Computed values

At the r²SCAN level, an O atom (bonded to 1 In, 1 Ga and 2 Zn; 2.83 Å from the defect) at an O vacancy holding two H (charge 0; as two H on metals; the missing O was bonded to 2 In and 2 Zn; nearest metals Zn at 1.8 Å, Zn at 2.0 Å, In at 2.2 Å, Ga at 3.4 Å and Ga at 3.5 Å) in non-crystalline InGaZnO<sub>4</sub> formed by cooling at 270 kelvin per picosecond (remark: not checked against measurements; a learned potential made the glass; includes a lasting rearrangement of the glass; with the core hole its sign may differ) shows an O 1s XPS binding energy shift (initial-state approximation) referenced to the mean of all O sites in the defect-free film of 0.30 eV and an initial-state O 1s core-level binding energy shift relative to the same atom in the defect-free structure of 0.24 eV.